Simulation summary

We ran GFN1-xTB (tight binding) on Al3In4P3As4 (space group No. 160) (under biaxial strain of +1% in the (0001) plane, other dimensions fixed) and found that its E_strained − E_unstrained is 2.097 meV atom⁻¹ and its ⟨σ∥⟩ (tension positive) is 1.342 GPa.
When InGa2Al5N8 (space group P-42m) is calculated with DFT (PBE), the me* is 0.24 m₀.
We ran DFT (PBE) on SiP2O7 (space group No. 176) and found that its formation enthalpy is -2.31 eV/atom.
When MgB2Ge2 (space group No. 58) is calculated with MACE-MPA-0 (machine-learned potential), the lowest zone-center optical phonon frequency (negative if imaginary) is 69.94 cm-1.
We ran r2SCAN meta-GGA on alpha-Bi2O3 (space group P21/c) (remark: doubtful) and found that its me* is 1.03 m₀.
We ran DFT-LDA on NaK2As (space group No. 194) and found that its formation enthalpy is -0.43 eV/atom.
When NbTiSi2 (space group No. 71) is calculated with DFT (PBEsol), the density of states within about 0.2 eV of the Fermi energy is 0.489 states/eV per atom and the mean Fermi speed is 5.252 10⁵ m/s.
When SnRbCsFI5 (space group No. 44) is calculated with DFT (PBEsol), the formation enthalpy is -1.36 eV/atom.